Zn2Pd8As [Immm, No. 71], neutral vacancy on the zinc sublattice, 33-atom host supercell
functional: r²SCAN
mean outward relaxation of the nearest neighbours around the defect: -0.025 Å
maximum displacement of a host atom from its unrelaxed position: 0.140 Å

PdMoV2, (110)-oriented film, around 11 Å in thickness
functional: r²SCAN
N(E) within ~0.2 eV of E_F: 1.022 states/eV per atom

NiRu3Mo2 [P-6m2, No. 187], (11-20) surface plane, 4.1 Å slab
functional: LDA
net magnetization: 0.00 μ_B/atom

AgZr2S4 [I41/amd, No. 141]
functional: GFN1-xTB (tight binding)
N(E) within ~0.4 eV of E_F: 1.819 states/eV per atom

PtCo4Ir2 [Imm2, No. 44], (100) surface plane, 3.9 Å slab
functional: PBEsol
N(E) within ~0.2 eV of E_F: 1.684 states/eV per atom
spin polarisation in the vicinity of the Fermi level: -31.42 %
maximum atom-resolved spin moment: 1.901 μ_B

CuSr2Ge2O7 [P-421m, No. 113], (100) surface plane, 12.4 Å slab
functional: r²SCAN
average nearest-neighbor distance: 1.883 Å
separation of the film's two opposite outermost atomic planes: 10.54 Å
shortest interatomic distance d_min: 1.707 Å

Ga2PtZr [Pnma, No. 62]
functional: MACE-MPA-0 (machine-learned potential)
volume per atom: 16.9 Å^3/atom

Cd3Mg2STe4 [Cm, No. 8], copper incorporated on the cadmium sublattice (site 1 of 3), on 1 of 9 sublattice sites
functional: HSE06
theoretical width of the largest electronic gap close to E_F: 1.710 eV
theoretical ε(lowest unoccupied) − ε(highest occupied): 0.000 eV

TaAsO5 [P4/n], (100) surface, 16.6 Å film
functional: r²SCAN
E_surf: 1.29 J/m^2

gamma′-Ni3Al [Pm-3m], Pb substituting for Ni, 16.7% Pb
functional: AM05
N(E) within ~0.4 eV of E_F: 0.588 states/eV per atom
net spin magnetization integrated over the cell: 0.000 μ_B
maximum atom-resolved spin moment: 0.000 μ_B

Sr4SiGe3F4 [Pm]
functional: PET-MAD-S 1.6+D3(BJ) (machine-learned potential)
volume per atom: 20.3 Å^3/atom

BaNb2O6 [C2/m], neutral Ba interstitial, 27-atom cell, from the pure elements
functional: r²SCAN
E_f: 0.48 eV

SnIrCa [P4/nmm, No. 129]
functional: MACE-MPA-0 (machine-learned potential)
elastic stiffness c44: 19.27 GPa
Voigt-Reuss-Hill Poisson ratio ν_VRH: 0.284
longitudinal sound velocity v_l (polycrystalline): 3.176 km s⁻¹
transverse sound velocity v_t of the polycrystalline aggregate: 1.746 km s⁻¹
Debye temperature (elastic): 201.8 K

RhCoYB2C [I-4m2, No. 119]
functional: r²SCAN
mass density: 6.877 g/cm3
average nearest-neighbor distance: 1.886 Å
mean separation ⟨d⟩ between rhodium and its 4 closest neighbors: 2.129 Å
mean separation ⟨d⟩ between cobalt and its 4 closest neighbors: 2.129 Å

ZrYAs [P4/nmm, No. 129], (100) surface plane, 4.1 Å slab
functional: vdW-DF-cx
N(E) within ~0.2 eV of E_F: 1.752 states/eV per atom

Ra2IBr7 [P1]
functional: PBEsol
formation energy from the elements: -1.49 eV/atom